Calculated properties

r²SCAN predicts that CaSnSiO5 (C2/c) has an electronic permittivity by r2SCAN of 3.21.
PBE predicts that MgO4S (F-43m) has a net moment of 0.00 μB per atom.
r²SCAN predicts that TaIr7 (Fmmm) has a bulk modulus of 357 GPa.
r2SCAN+rVV10 gives Mn2TlAsTe (Cmcm) a largest atomic moment of 3.98 μB, a magnetisation of 0.00 T and a lead of parallel spins over the best other order of -407.8 meV per magnetic atom.